Calculated properties

## ordered Hf0.5Zr0.5O2 [#7], nitrogen–tungsten defect pair (N(O)–W(Hf)), polar orthorhombic polymorph, (001) planes occupied alternately by hafnium and zirconium, defect of net charge +1 at the oxygen position 2.04 to 2.13 Å from 2 Hf and 2.17 Å from 1 Zr
DFT (r2SCAN) results
remark: such values missed their lab check, which had only other elements
defect-induced change in the 3d binding energy of one zirconium atom 3.0 Å from the center of the defect (initial-state model, relative to the perfect crystal): 0.14 eV
defect-induced change in the 3d binding energy of one zirconium atom 3.5 Å from the center of the defect (initial-state model, relative to the perfect crystal): 0.32 eV

## baddeleyite (zirconium dioxide), bismuth replacing zirconium (Bi(Zr)), net charge +1 e
DFT (r2SCAN) results
remark: such values missed their lab check, which had only other elements
defect-induced change in the 3d binding energy of one zirconium atom 3.4 Å from the center of the defect (initial-state model, relative to the perfect crystal): 0.16 eV
mean Zr 3d BE shift vs. defect-free bulk in the initial-state approximation (3 atoms 3.5 Å from the defect centre, lower-valued of 2 groups at this distance): 0.14 eV
mean Zr 3d BE shift vs. defect-free bulk in the initial-state approximation (2 atoms 3.5 Å from the defect centre, higher-valued of 2 groups at this distance): 0.20 eV
defect-induced change in the 3d binding energy of one zirconium atom 3.6 Å from the center of the defect (initial-state model, relative to the perfect crystal): 0.13 eV